Calculated properties

scalar-relativistic Hartree-Fock gives an isolated neutral B–Ta atom pair (lowest electronic state found, spin-unrestricted) (remark: unlike r2SCAN's) a net number of unpaired spins (0.25 Å apart) of 2, a net number of unpaired spins (0.3 Å apart) of 2, a net number of unpaired spins (0.35 Å apart) of 2, a net number of unpaired spins (0.7 Å apart) of 2, a net number of unpaired spins (0.8 Å apart) of 2 and a net number of unpaired spins (1.8 Å apart) of 6.